First-principles data

We ran r²SCAN-D4/SMD//B3LYP-D4 on the oxidation of the Ge–H bond in the germanium cluster model GeH(GeH$_3$)$_2$-H by HO$_2$⁻ in water (2 further explicit waters, etchant at 1 mol/L, one-step oxidation) (remark: this method missed its lab check; B3LYP-D4 and ωB97M-V disagree, so the saddle may be misplaced; ωB97M-V's barriers for Ge and SiGe are far above those from measured etch rates) and found that its Gibbs free energy barrier at 25 °C (largest rise from the reactants or any preceding minimum) is 83.2 kJ/mol and its base-10 logarithm of the per-bond Eyring rate in s⁻¹ at 25 °C and an etchant concentration of 1 mol L⁻¹ is -1.8.
When one Ag atom on free-standing pristine monolayer 1H-WS2 is calculated with HSE06+rVV10 on r²SCAN+rVV10 geometries (remark: the same calculation in r2SCAN+rVV10 missed its lab check), the E$_{sheet}$ + E$_{free}$ atom − E$_{sheet}$+atom at the most stable site is 0.57 eV and the ΔE$_{TS}$ for atom permeation, referenced to the gas-phase atom is 6.65 eV.
We ran HSE06 on r²SCAN+rVV10 geometries on the 180° domain wall on the (10$\bar{1}$0) plane in wurtzite Al$_{0.833}$Yb$_{0.167}$N (the zigzag inversion boundary IDB*, one random arrangement of 216 sites) (remark: not checked against measurements) and found that its domain wall energy is 190 mJ/m² and its mean DW migration barrier, planar wall, per step is 488 mJ/m².
We ran ωB97X-D3(BJ) on the product adduct in the gas-phase ligand-exchange reaction of NbF$_5$ with Si$_2$H$_6$ to give NbHF$_4$ and SiH$_3$SiH$_2$F (singlet) and found that its molar entropy at 298 K and 1 bar referenced to the isolated reactants is -140.1 J/(mol K) and its Σq_Hirshfeld (atoms of reactant 1) is -0.11 e.
When Sc at the (11-21)[1-100] symmetric tilt grain boundary in hcp Ru (substituting for Ru 3.2 Å from the boundary plane, one solute atom per 0.84 nm²) is calculated with DFT (r2SCAN) (remark: this method missed its lab check), the energy change on moving the solute from a substitutional site in bulk Ru to the segregation site is -0.10 eV.
When a free-standing (110) film of 6 cation layers cut from tetragonal (P42/nmc) Hf0.5Zr0.5O2 (indexed on a 3.6 × 3.6 × 5.2 Å cell, Hf and Zr in alternate planes, with 2 × (O replaced by 2 F) on each face per 26 Å² cell) is calculated with r²SCAN+rVV10 (remark: not checked against measurements), the energy of the parent bulk crystal relative to the bulk monoclinic (P21/c) phase is 94.9 meV per cation.
We ran TASK on r²SCAN+rVV10 geometries on a shorted metal-ferroelectric-metal structure of Pca2_1 Hf$_{0.5}$Zr$_{0.5}$O$_2$(001) with Mo(110) as top and bottom electrodes (8 cation planes thick, ordered alloy, at +1% biaxial strain, bcc Mo strained to fit the film, abrupt single-domain model, polarization counted from cubic fluorite) (remark: not checked against measurements) and found that its out-of-plane internal field E$_{int}$ in the film (positive if parallel to the polarization) is -2.4 MV/cm.
When an yttrium substitutional on lithium in ferroelectric LiNbO$_3$ in R3c (in the growth that favours it most, with chemical potentials relative to the elements of -4.99 eV for Y and -1.75 eV for Li) is calculated with r²SCAN with HSE06 band edges (remark: not checked against measurements), the defect formation energy ΔH$_D$,q (q = +2, E$_F$ = E$_V$) is -6.61 eV and the formation energy for E$_F$ in the middle of the band gap is -1.58 eV.
When the gas-phase reaction Al(CH3CH(CH2)CH3)3 → AlH(CH3CH(CH2)CH3)2 + CH3C(CH2)CH3 is calculated with ωB97M(2)//PBE0-D3(BJ) (remark: the same calculation in ωB97M-V missed its lab check on main-group barriers), the activation enthalpy ΔH‡ at 298 K, one step is 109.7 kJ/mol.
We ran DFT (PBEsol) on wurtzite Al$_{0.67}$Sc$_{0.33}$N doped with 16.7% Lu on the cation sites (stress-free, one quasi-random Al24Sc16Lu8N48 cell) (remark: the same calculation in r2SCAN+rVV10 missed its lab check) and found that its kt² is 37.5 %.
We ran transition-state theory on HSE06-D3(BJ)//r²SCAN+rVV10 on the reaction [C2H3O2]* + HfCp(NMe2)3 → NMe2* + [C2H3O2]Hf(C5H5)(NMe2)2 (HfCp(NMe2)3 = (cyclopentadienyl)tris(dimethylamido)hafnium) at a full inhibitor layer of acetic acid (bound by AcOH + OH* → C2H3O2* + H2O; 3.4 per nm²) on a-SiO$_2$ with an OH site density of 4.1 sites/nm² (1.45 nm² cell, gas at 10 Pa) (remark: not checked against measurements; an unconfirmed saddle; one patch of a glass that a learned potential made; the slab has a lower form; with estimated vibrations) and found that its decadic logarithm of the rate coefficient in s⁻¹ for reaction out of the adsorbed state at 250 °C is -1.5.
When an O atom (bonded to 3 In; 3.10 Å from the defect) at an O vacancy holding one H (charge -1; as H on metal; the missing O was bonded to 3 In and 1 Zn; nearest metals In at 2.1 Å, Zn at 2.3 Å, In at 2.5 Å, In at 2.8 Å and Ga at 3.0 Å) in amorphous InGaZnO4 is calculated with DFT (r2SCAN) (remark: not checked against measurements; a learned potential made the glass; it may ionize in a larger cell; metals trap two of the electrons, and in HSE06 such forms are almost never as stable as charge +1; includes a lasting rearrangement of the glass; without the cell's charged background, about 0.2 eV higher per unit of positive charge; with the core hole its sign may differ), the O 1s binding energy shift in the initial-state approximation, relative to the O mean in the pristine film is -0.40 eV and the change in the atom's initial-state O 1s binding energy on introducing the defect is -0.29 eV.
When a surface Rh atom (bonded to 9 Rh, and to F of the adsorbate; level with the adsorbate-free surface's top heavy atom; one of 6 alike) beside reacted XeF2 (split into Xe (on Rh) and 2 × F (on Rh)) on bare Rh(111) (coverage 1.01 per nm²) is calculated with r²SCAN+rVV10 (remark: other products may be lower), the smallest bonded Rh–Rh distance is 2.60 Å, the max. Rh-Rh bond distance is 2.75 Å and the rhodium–fluorine bond distance to the adsorbate is 2.24 Å.
We ran hybrid DFT (HSE06) on wurtzite AlN co-doped with Ca (4.17% of cation sites) and Ta (2.08% of cation sites) (stress-free, one quasi-random Al45Ca2TaN48 cell) (remark: the same calculation in r2SCAN+rVV10 missed its lab check) and found that its kt² is 8.3 %.
When electron-impact ion-pair formation from gas-phase SnCl$_2$(OH)$_2$ yielding SnCl$_2$(OH)⁺ and OH⁻ is calculated with B2GP-PLYP-D3(BJ)//ωB97X-D3(BJ) (remark: not checked against measurements), the 0 K thermochemical limit for the reaction is 10.36 eV.
When the removal of one surface atom as Ni(g) on initially bare Ni(111), after adsorbing 1.6 S per nm² (0.62 nm² cell) is calculated with RPBE//r²SCAN+rVV10 (remark: not checked against measurements; an upper bound; its electronic state is in doubt), the E$_{removal}$ (easiest site found, any ligands from the surface) is 5.11 eV.
When the reaction Mo(CO)6 → Mo(CO)5* + CO* at a full inhibitor layer of trichloro(propyl)silane (bound by Si(nPr)Cl3 → SiC3H7* + 3 Cl*; 1.3 per nm²), less one molecule per cell, on clean W(110) (1.48 nm² cell) is calculated with r²SCAN+rVV10 (remark: not checked against measurements; from a constrained structure, not a true saddle), the transition-state energy relative to the separated reactants is -6.01 eV and the change in transition-state energy due to the inhibitor (inhibited − uninhibited, most favorable site on each) is -0.41 eV.
We ran hybrid DFT (HSE06) on a calcium substitutional on gallium in Ga1 N1 (in its lowest form at each charge) (remark: not checked against measurements) and found that its ΔE$_f$ (q = 0) at a hydrostatic volume change ΔV/V$_0$ = -1.5% is 213 meV, its ΔE$_f$ (q = 0) at a hydrostatic volume change ΔV/V$_0$ = +1.5% is -210 meV, its change in defect formation energy at -2% biaxial strain in the (001) plane for charge state 0 is 458 meV, its change in defect formation energy at +2% biaxial strain in the (001) plane for charge state 0 is -500 meV, its formation enthalpy change of the defect in charge state 0 with uniaxial loading along [100] to -1% strain, preferred orientation is 75 meV and its formation enthalpy change of the defect in charge state 0 with uniaxial loading along [100] to +1% strain, preferred orientation is -89 meV.
When atomic fluorine adsorbed as a layer on Cu(111) (0.9 nm² cell) is calculated with optB88-vdW//rev-vdW-DF2, the average formation energy per adsorbate at a coverage of 1.1 nm⁻², relative to gas-phase F$_2$ is -2.93 eV, the average formation energy per adsorbate at a coverage of 4.4 nm⁻², relative to gas-phase F$_2$ is -2.92 eV, the average formation energy per adsorbate at a coverage of 6.7 nm⁻², relative to gas-phase F$_2$ is -2.88 eV, the average formation energy per adsorbate at a coverage of 8.9 nm⁻², relative to gas-phase F$_2$ is -2.83 eV, the average formation energy per adsorbate at a coverage of 11.1 nm⁻², relative to gas-phase F$_2$ is -2.72 eV and the average formation energy per adsorbate at a coverage of 13.3 nm⁻², relative to gas-phase F$_2$ is -2.55 eV.
We ran DFT (PBEsol) on wurtzite AlN doped with 33.3% In on the cation sites ((0001) film at +2% biaxial strain, one quasi-random Al32In16N48 cell) (remark: the same calculation in r2SCAN+rVV10 missed its lab check) and found that its ε$_{xx}$^∞ (x ⊥ c) is 5.59 and its ε$_∞$,∥ is 5.82.
We ran LC-ωPBE-D3(BJ)/SMD//B3LYP-D4 on the aqueous SiHF$_2$-GeH$_3$ + HF reaction (Si–Ge cleavage, SiGe cluster model) (3 further explicit waters, etchant at 1 mol/L, associative path) (remark: this method missed its lab check; in ωB97M-V/SMD it lies below a neighboring minimum, so is no barrier from that side) and found that its ΔG at 25 °C from the separated reactants to the first transition state (Si–F bond formation with hydrogen transfer) is 27.1 kJ/mol.
When a free-standing [001] nanowire (d = 0.44 nm) of Mo1 Si2 in I4/mmm (9 atoms per repeat, as Mo3Si6) is calculated with RPBE on rescaled r²SCAN geometries (remark: partly reconstructed from the ideal cut), the density of states at the Fermi level is 0.442 states/(eV atom).
When a silicon interstitial defect in wurtzite CdSe is calculated with r²SCAN+rVV10 (remark: the guest may have taken a host atom's site), the closest silicon–selenium distance, charge state +4 is 2.28 Å.
When a (110) superlattice of rock-salt SrO and BaO (2 and 2 cation planes in turn, stress-free) is calculated with HSE06 on r²SCAN+rVV10 geometries (remark: not checked against measurements), the energy relative to 0.5 rock-salt SrO + 0.5 rock-salt BaO is 44.4 meV per formula unit.
When an O atom (neighbours Zn at 1.91 Å (which has 4 O), Zn at 1.92 Å (3 O), Zn at 1.98 Å (4 O), Zn at 2.03 Å (4 O); 2.33 Å from the defect) with the most spin in its sphere at an O vacancy holding two H (charge +1; as two H on metals; the missing O was bonded to 1 In and 3 Zn; nearest metals In at 1.9 Å, Zn at 2.1 Å, Zn at 2.2 Å, Zn at 2.4 Å and In at 3.3 Å) in non-crystalline In-Zn oxide of metal composition In:Zn = 1:3 is calculated with LAK on r²SCAN geometries (remark: a learned potential made the glass; the structure isn't a minimum in HSE06; this form is never the stable one in HSE06), the oxygen-17 isotropic hyperfine coupling (HFC) is -46.0 MHz, the ¹⁷O hyperfine principal value (smallest in magnitude) is -6.0 MHz, the oxygen-17 principal hyperfine parameter A of intermediate magnitude is -6.0 MHz and the principal ¹⁷O hyperfine coupling constant of largest magnitude is -125 MHz.
When the reaction O-H* + Ru(EtCp)2 → O-Ru(EtCp)* + EtCpH (Ru(EtCp)2 = bis(ethylcyclopentadienyl)ruthenium) at a full inhibitor layer of butanethiol (bound by BuSH + OH* → C4H9S* + H2O; 3.0 per nm²), less one molecule per cell, on hydroxylated monoclinic ZrO2(-111), with 4.5 bridging OH per nm² (1.33 nm² cell, gas at 10 Pa) is calculated with transition-state theory on optB88-vdW//r²SCAN+rVV10 (remark: not checked against measurements; from a constrained structure, not a true saddle; other bonds change too; with estimated vibrations), the log10(r$_{net}$ / s⁻¹) per site at 150 °C, competing reactions neglected is -16.4, the log10(r$_{net}$ / s⁻¹) per site at 250 °C, competing reactions neglected is -13.1 and the log10(r$_{net}$ / s⁻¹) per site at 350 °C, competing reactions neglected is -11.2.
When Si(OEt)4 adsorbed on 4H-SiC(0001), with one H on each top Si atom (coverage 0.64 per nm², intact) is calculated with HSE06-D3//r²SCAN+rVV10 (remark: not checked against measurements), the adsorption energy E$_{ads}$ (negative = exothermic) is -0.73 eV.
We ran DFT (PBEsol) on yttrium and molybdenum co-doped ZrO$_2$, antipolar orthorhombic phase (Pbca), at 12.5% and 6.25% of cation sites, respectively (stress-free, one quasi-random Zr26Y4Mo2O64 cell) (remark: not checked against measurements) and found that its shortest cell edge in the pseudocubic setting is 5.053 Å, its intermediate pseudocubic lattice constant is 5.096 Å and its longest pseudocubic lattice parameter is 5.266 Å.
When the gas-phase reaction Rh(Me-amd)(cod) → Rh(cod) + Me-amd (Me-amd: N,N'-dimethylacetamidinato, cod: 1,5-cyclooctadiene) is calculated with CCSD(T)//PBE0-D3(BJ) (remark: not checked against measurements; the program warned about an electronic state), the bond strength as the dissociation enthalpy at T = 298 K is 415.2 kJ/mol.
When the gas-phase dissociative electron attachment e⁻ + WO2(NMe2) → WO2 + NMe2⁻ is calculated with ωB97M-V//ωB97X-D3(BJ) (remark: not checked against measurements; spin-contaminated), the 0 K thermochemical limit for the reaction is 3.84 eV.
We ran harmonic transition-state theory on rev-vdW-DF2 on cyclo[CCHCHCHCH]* -> cyclo[CCCHCHCH]* + H* on Si-terminated Mo$_3$Si(110) (remark: this method missed its lab check on barriers) and found that its log10 k$_{fwd}$ (s⁻¹) at 200 °C is 3.8, its log10 k$_{fwd}$ (s⁻¹) at 300 °C is 5.5, its log10 k$_{fwd}$ (s⁻¹) at 400 °C is 6.7 and its log10 of the reverse rate constant in s⁻¹ at 300 °C, per site at unit coverages is 8.6.
When the reaction O-H* + SnCl4 → O-SnCl3* + HCl on a-Al$_2$O$_3$ with an OH site density of 7.2 sites/nm² (1.11 nm² cell) is calculated with optB88-vdW//r²SCAN+rVV10 (remark: not checked against measurements; one patch of a glass that a learned potential made; other bonds change too; the slab has a lower form), the reaction energy from the separated reactants to the separated products is -0.26 eV.